Calculated properties

GGA-PBEsol gives the band of the Si-O stretch of OH bonded to Si (mixed with the motion of the slab's own bonds; the higher in wavenumber of 2 such; one mode per cell) at the reacting site after the step O-HfI3* + H2S → O-HfI2(SH)* + HI (earlier: HfI4 binds at O-H and loses I as HI) on (101) surface of α-cristobalite SiO$_2$ with 4.9 Q³ silanols/nm² (cell area 1.6 nm²) (remark: not checked against measurements; the product may have lower forms; rough, from few k-points) a sum of the two in-plane components of the infrared intensity per cell of 120 km/mol.